First-principles data

Formula; Symmetry; Case; Functional; Remark; Result
cubic GaP; -; H_{P}, charge state +2, H relaxed off-center; DFT (r2SCAN); rough, as an atom is too loosely held to be harmonic; "on-site force constant of H (softest direction) 1.1 eV/Å²; on-site force constant of H (intermediate direction) 1.1 eV/Å²; on-site force constant of H (stiffest direction) 8.7 eV/Å²"
gaseous Ru(C6H6)(C4H6); -; name: (benzene)(butadiene)ruthenium; ωB97M-V//ωB97X-D3(BJ); "not checked against measurements; the ion is at best metastable"; "adiabatic electron affinity -0.63 eV; anion vertical detachment energy 0.22 eV"
PbTiO3 (perovskite); -; monodomain P4mm phase under -2% (001) epitaxial strain, pseudocubic axes chosen so that a ≤ b, 0 K, lattice vectors fixed; DFT-LDA; "the same calculation in r2SCAN+rVV10 missed its lab check; the cell is polar, so this may be a frozen ferroelectric's response"; "permittivity between fields of ±1 MV/cm (normal to the film) 30.1; polarization induced by 1 MV/cm (normal to the film, in the stiffer sense) 2.50 μC/cm²; energy density stored at 1 MV/cm (normal to the film, in the stiffer sense) 1.23 J/cm³"
rhombohedral ZnInGaO4; R3m; Ga-site vanadium, ordered structure, +2 charge state, defect concentration 1×10²⁰ cm⁻³, electron-phonon scattering neglected; PBEsol (partly with r²SCAN force constants) + T-matrix and Boltzmann transport; "the same calculation in r2SCAN missed its lab check on dopants that give free carriers; the defect's scattering is probably a little low; the real, disordered material conducts heat much less well"; "mean phonon-defect scattering rate (0.5 THz) 0.013 ns⁻¹; mean phonon-defect scattering rate (1 THz) 0.17 ns⁻¹; mean phonon-defect scattering rate (1.5 THz) 0.75 ns⁻¹; mean phonon-defect scattering rate (2 THz) 2.7 ns⁻¹; mean phonon-defect scattering rate (3 THz) 26 ns⁻¹; mean phonon-defect scattering rate (4 THz) 47 ns⁻¹"
[Cu(N2H4)(H2O)5]2+ in water; -; "octahedral, doublet, ligand bound by 1 amine N; ligand, in any protonation state: hydrazine"; B3LYP-D4/C-PCM with no outer waters; -; "O-H bond length of the most positive H 0.972 Å; zero-point energy 468.9 kJ/mol; coordination number of Cu 6"
Ar + Os system (two neutral atoms in free space); -; lowest state found, referenced to the free atoms; scalar-relativistic CCSD(T); "not checked against measurements; lacks spin-orbit coupling, which matters here"; "interaction energy (2.8 Å apart) 0.301 eV; interaction energy (3 Å apart) 0.170 eV; interaction energy (3.25 Å apart) 0.070 eV"
the gas-phase reaction SnH2(NMe2)2 → SnH(NMe2)2 + H; -; -; a collision-limit estimate on ωB97M(2)//PBE0-D3(BJ); not checked against measurements; "log10 of an upper bound on the high-pressure rate constant in s⁻¹ (200 °C) -15.6; log10 of an upper bound on the high-pressure rate constant in s⁻¹ (300 °C) -9.9; log10 of an upper bound on the high-pressure rate constant in s⁻¹ (400 °C) -5.9"
surface dissociation step C2H5* + * → CH3CH* + H* on Si/Ti-terminated Ti5Si3(0001); -; -; optB88-vdW//rev-vdW-DF2; "not checked against measurements; the program warned about an electronic state"; reaction energy (each species adsorbed separately) -0.70 eV